Computed values

the Σ33 (554)[1-10] symmetric tilt grain boundary in bcc Ta was studied in LAK + Landauer transport (remark: the same calculation in r2SCAN missed its lab check), where its specific resistance equals 0.709 fΩ m², its mean electron reflectance equals 53.7 % and its specific Landauer conductance (per unit area) equals 0.7568 ×10¹⁵ S/m².

the asymmetric 35.4° grain boundary (1 -4 1)/(-11 -4 5) (Σ27) in L12 Al3Lu was studied in LAK + Landauer transport (remark: the same calculation in r2SCAN missed its lab check on pure metals' clean boundaries), where its specific resistance equals 1.77 fΩ m², its R̄ (incident from (1 -4 1) grain) equals 50.4 %, its R̄ (incident from (-11 -4 5) grain) equals 49.6 % and its specific Landauer conductance (per unit area) equals 0.2827 ×10¹⁵ S/m².

Within LAK + Landauer transport, the rocksalt-TiN(001)/fcc-Cu(111) interface (listed bottom to top, common cell with 3:5 surface unit cells, peak strain 1.7%, successive crystals' close-packed directions rotated 14°) (remark: the same calculation in r2SCAN missed its lab check on sharp joins of pure metals; an idealized interface) is found to have a specific resistance of 1.51 fΩ m², an average electron reflection probability R from the lower TiN side of 63.0 %, a mean electron reflectivity seen from the upper Cu of 62.8 % and a specific Landauer conductance (per unit area) of 0.4163 ×10¹⁵ S/m².

Ti substituting for Si at the asymmetric 82° grain boundary (-1 3 -2)/(-1 0 1) in C54 TiSi2 (lowest arrangement found, 2.48 antisite atoms per nm², with a the shortest axis and c the longest) was studied in r2SCAN + Landauer transport (remark: this method missed its lab check on pure metals' clean boundaries), where its specific resistance equals 1.93 fΩ m², its R̄ (incident from (-1 3 -2) grain) equals 54.6 %, its R̄ (incident from (-1 0 1) grain) equals 55.7 % and its specific Landauer conductance (per unit area) equals 0.2858 ×10¹⁵ S/m².

Within LDA + Landauer transport, the Σ27 (115)[1-10] symmetric tilt grain boundary in CsCl-type RuAl (remark: the same calculation in r2SCAN missed its lab check on pure metals' clean boundaries; its magnetic state is unsure) is found to have a specific resistance of 0.700 fΩ m², a mean electron reflectance of 47.7 % and a specific Landauer conductance (per unit area) of 0.6814 ×10¹⁵ S/m².

the asymmetric 52.2° grain boundary (5 -11 3)/(-5 -9 7) (Σ31) in CsCl-type IrAl was studied in LAK + Landauer transport (remark: the same calculation in r2SCAN missed its lab check on pure metals' clean boundaries; may depend on the cell's size; a form of nearly equal energy has another resistance; may not be converged), where its specific resistance equals 11.8 fΩ m², its R̄ (incident from (5 -11 3) grain) equals 77.0 %, its R̄ (incident from (-5 -9 7) grain) equals 77.1 % and its specific Landauer conductance (per unit area) equals 0.06518 ×10¹⁵ S/m².

the Σ59 (7-13)[11-2] symmetric tilt grain boundary in fcc Ir was studied in r2SCAN + Landauer transport (remark: this method missed its lab check), where its specific resistance equals 0.624 fΩ m², its mean electron reflectance equals 56.0 % and its specific Landauer conductance (per unit area) equals 0.8979 ×10¹⁵ S/m².

the Σ59 (553)[1-10] symmetric tilt grain boundary in bcc W was studied in LAK + Landauer transport (remark: the same calculation in r2SCAN missed its lab check), where its specific resistance equals 1.97 fΩ m², its mean electron reflectance equals 59.0 % and its specific Landauer conductance (per unit area) equals 0.2995 ×10¹⁵ S/m².

the Σ59 (7-13)[11-2] symmetric tilt grain boundary in CsCl-type NiAl was studied in r2SCAN + Landauer transport (remark: this method missed its lab check on pure metals' clean boundaries), where its specific resistance equals 0.701 fΩ m², its mean electron reflectance equals 41.5 % and its specific Landauer conductance (per unit area) equals 0.5925 ×10¹⁵ S/m².

the (21-33) twin boundary in WC-type WC was studied in PBEsol+SOC + Landauer transport (remark: the same calculation in r2SCAN missed its lab check on pure metals' clean boundaries), where its specific resistance equals 5.84 fΩ m², its mean electron reflectance equals 61.6 % and its specific Landauer conductance (per unit area) equals 0.1054 ×10¹⁵ S/m².

Within LAK + Landauer transport, the fcc Ir(111) / Al-terminated θ-CuAl2(110) junction (lowest layer listed first, 3 and 1 surface cells matched, strain within 2%, close-packed rows parallel) (remark: the same calculation in r2SCAN missed its lab check on sharp joins of pure metals; an idealized interface; may not be converged) is found to have a specific resistance of 1.72 fΩ m², a R̄ (incident from bottom Ir) of 78.5 %, an average electron reflection probability on incidence from the upper CuAl2 of 56.1 % and a specific Landauer conductance (per unit area) of 0.3904 ×10¹⁵ S/m².

the fcc Cu(111)/hcp Ru(10-10) interface (listed bottom to top, common cell with 10:5 surface unit cells, peak strain 1.8%, successive crystals' close-packed directions rotated 19°) was studied in r2SCAN + Landauer transport (remark: this method missed its lab check; an idealized interface), where its specific resistance equals 1.03 fΩ m², its R̄ (incident from bottom Cu) equals 50.8 %, its mean electron reflectivity seen from the upper Ru equals 61.9 % and its specific Landauer conductance (per unit area) equals 0.5468 ×10¹⁵ S/m².

Within LAK + Landauer transport, the Σ33 (441)[1-10] symmetric tilt grain boundary in fcc Cu (remark: the same calculation in r2SCAN missed its lab check; a lower structure may exist; may depend on the cell's size) is found to have a specific resistance of 0.224 fΩ m², a mean electron reflectance of 20.6 % and a specific Landauer conductance (per unit area) of 0.9217 ×10¹⁵ S/m².

Within LAK + Landauer transport, the C40-TaSi2(0001)/O (3.4 nm⁻²)/C40-TaSi2(0001) structure (stack order bottom → top, close-packed rows ∥) (remark: the same calculation in r2SCAN missed its lab check on sharp joins of pure metals; an idealized interface) is found to have a specific resistance of 2.28 fΩ m², a mean electron reflectance of 43.5 % and a specific Landauer conductance (per unit area) of 0.1907 ×10¹⁵ S/m².

Within LAK + Landauer transport, hcp Zr (10-14)[1-210] symmetric tilt boundary (remark: the same calculation in r2SCAN missed its lab check; may include another fault beside the boundary; may depend on the cell's size; the boundary changed form in its last relaxation) is found to have a specific resistance of 2.97 fΩ m², a mean electron reflectance of 62.0 % and a specific Landauer conductance (per unit area) of 0.2088 ×10¹⁵ S/m².

Within LAK + Landauer transport, the MnP-type NiSi 80° (1 0 1)/(1 -1 0) asymmetric GB (remark: the same calculation in r2SCAN missed its lab check on pure metals' clean boundaries; may not be converged) is found to have a specific resistance of 2.18 fΩ m², a R̄ (incident from (1 0 1) grain) of 57.7 %, a R̄ (incident from (1 -1 0) grain) of 56.0 % and a specific Landauer conductance (per unit area) of 0.2607 ×10¹⁵ S/m².

the asymmetric 71° grain boundary (0 -1 1)/(2 -3 1) in δ-Ni2Si was studied in PBEsol + Landauer transport (remark: the same calculation in r2SCAN missed its lab check on pure metals' clean boundaries), where its specific resistance equals 1.23 fΩ m², its R̄ (incident from (0 -1 1) grain) equals 43.3 %, its R̄ (incident from (2 -3 1) grain) equals 45.7 % and its specific Landauer conductance (per unit area) equals 0.3633 ×10¹⁵ S/m².

a layer of oxygen (7.1 atoms/nm²) sandwiched between two (110) surfaces of C11b-type WSi2 (stack order bottom → top, close-packed rows ∥) was studied in LAK + Landauer transport (remark: the same calculation in r2SCAN missed its lab check on sharp joins of pure metals; an idealized interface; sensitive to the cell, as the crystal has few channels; a lower structure may exist), where its specific resistance equals 12.1 fΩ m², its mean electron reflectance equals 61.1 % and its specific Landauer conductance (per unit area) equals 0.05026 ×10¹⁵ S/m².

Within PBEsol+SOC + Landauer transport, the Σ43 (335)[1-10] symmetric tilt grain boundary in fcc Au (remark: the same calculation in r2SCAN missed its lab check; a lower structure may exist) is found to have a specific resistance of 0.243 fΩ m², a mean electron reflectance of 17.2 % and a specific Landauer conductance (per unit area) of 0.7091 ×10¹⁵ S/m².

Within r2SCAN + Landauer transport, the (31-41) twin boundary in hexagonal close-packed osmium (remark: this method missed its lab check) is found to have a specific resistance of 1.58 fΩ m², a mean electron reflectance of 65.3 % and a specific Landauer conductance (per unit area) of 0.4123 ×10¹⁵ S/m².

Within LAK + Landauer transport, the hcp Ru(0001) / Al3-terminated C15 Al2Ca(111) junction (lowest layer listed first, 4 and 1 surface cells matched, strain within 2.2%, close-packed rows parallel) (remark: the same calculation in r2SCAN missed its lab check on sharp joins of pure metals; an idealized interface) is found to have a specific resistance of 1.98 fΩ m², a R̄ (incident from bottom Ru) of 80.7 %, an average electron reflection probability on incidence from the upper Al2Ca of 47.1 % and a specific Landauer conductance (per unit area) of 0.3224 ×10¹⁵ S/m².

the Σ27 (552)[1-10] symmetric tilt grain boundary in CsCl-type RhAl was studied in LAK + Landauer transport (remark: the same calculation in r2SCAN missed its lab check on pure metals' clean boundaries), where its specific resistance equals 3.68 fΩ m², its mean electron reflectance equals 59.8 % and its specific Landauer conductance (per unit area) equals 0.1625 ×10¹⁵ S/m².

Within PBEsol + Landauer transport, hcp Ru (22-43)[1-100] symmetric tilt boundary (remark: the same calculation in r2SCAN missed its lab check) is found to have a specific resistance of 0.584 fΩ m², a mean electron reflectance of 48.7 % and a specific Landauer conductance (per unit area) of 0.8338 ×10¹⁵ S/m².

the (332)[1-10] symmetric tilt grain boundary in θ-CuAl2 was studied in PBEsol + Landauer transport (remark: the same calculation in r2SCAN missed its lab check on pure metals' clean boundaries; may include another fault beside the boundary), where its specific resistance equals 0.408 fΩ m², its mean electron reflectance equals 28.7 % and its specific Landauer conductance (per unit area) equals 0.7045 ×10¹⁵ S/m².

the D513 Ni2Al3(11-20) / 4 atomic planes of hcp Ru(0001) / D513 Ni2Al3(11-20) junction (listed from the bottom up, matched at 2:11:2 surface cells, strained by up to 3%, each crystal's close-packed rows turned from the last one's by 2° then 2°) was studied in LAK + Landauer transport (remark: the same calculation in r2SCAN missed its lab check on sharp joins of pure metals; an idealized interface), where its specific resistance equals 3.26 fΩ m², its mean electron reflectance equals 64.0 % and its specific Landauer conductance (per unit area) equals 0.1962 ×10¹⁵ S/m².

Within LAK + Landauer transport, the hcp Re(0001) / hcp Ru(0001) junction (listed from the bottom up, strained by up to 1%, close-packed rows parallel) (remark: the same calculation in r2SCAN missed its lab check; an idealized interface; may not be converged) is found to have a specific resistance of 0.519 fΩ m², a R̄ (incident from bottom Re) of 42.2 %, a mean electron reflectivity seen from the upper Ru of 48.2 % and a specific Landauer conductance (per unit area) of 0.8713 ×10¹⁵ S/m².

the asymmetric 22.6° grain boundary (13 -11 3)/(7 13 -9) (Σ13) in fluorite NiSi2 was studied in r2SCAN + Landauer transport (remark: this method missed its lab check on pure metals' clean boundaries; a form of nearly equal energy has another resistance), where its specific resistance equals 2.84 fΩ m², its R̄ (incident from (13 -11 3) grain) equals 60.8 %, its R̄ (incident from (7 13 -9) grain) equals 61.5 % and its specific Landauer conductance (per unit area) equals 0.2157 ×10¹⁵ S/m².

Within LAK + Landauer transport, the Σ11 (113)[1-10] symmetric tilt grain boundary in rock-salt TaC (remark: the same calculation in r2SCAN missed its lab check on pure metals' clean boundaries) is found to have a specific resistance of 0.911 fΩ m², a mean electron reflectance of 49.4 % and a specific Landauer conductance (per unit area) of 0.5425 ×10¹⁵ S/m².

Si substituting for Mo at the asymmetric 60° grain boundary (-9 3 4)/(-5 -1 20) in C11b MoSi2 (lowest-energy candidate structure, antisites per unit area: 1.66 nm⁻²) was studied in LAK + Landauer transport (remark: the same calculation in r2SCAN missed its lab check on pure metals' clean boundaries; sensitive to the cell, as the crystal has few channels; may not be converged), where its specific resistance equals 128 fΩ m², its R̄ (incident from (-9 3 4) grain) equals 93.1 %, its R̄ (incident from (-5 -1 20) grain) equals 94.0 % and its specific Landauer conductance (per unit area) equals 0.007281 ×10¹⁵ S/m².

Within PBEsol + Landauer transport, the fcc Cu(111) / L12 Al3Li(111) junction (listed bottom to top, common cell with 19:4 surface unit cells, peak strain 1.3%, successive crystals' close-packed directions rotated 23°) (remark: the same calculation in r2SCAN missed its lab check on sharp joins of pure metals; an idealized interface; a layer is distorted or partly rebuilt) is found to have a specific resistance of 0.447 fΩ m², a R̄ (incident from bottom Cu) of 36.4 %, an average electron reflection probability on incidence from the upper Al3Li of 26.3 % and a specific Landauer conductance (per unit area) of 0.7013 ×10¹⁵ S/m².

Within PBEsol + Landauer transport, the (11-22) twin–matrix interface in TaN (structure type WC) (remark: the same calculation in r2SCAN missed its lab check on pure metals' clean boundaries; sensitive to the cell, as the crystal has few channels) is found to have a specific resistance of 29.4 fΩ m², a mean electron reflectance of 53.7 % and a specific Landauer conductance (per unit area) of 0.01828 ×10¹⁵ S/m².

the D023 Al3Zr(114) / 2.6 O atoms per nm² / D023 Al3Zr(114) junction (stacking from bottom to top, close-packed rows parallel, leads aligned) was studied in r2SCAN + Landauer transport (remark: this method missed its lab check on sharp joins of pure metals; an idealized interface), where its specific resistance equals 1.36 fΩ m², its mean electron reflectance equals 34.2 % and its specific Landauer conductance (per unit area) equals 0.2507 ×10¹⁵ S/m².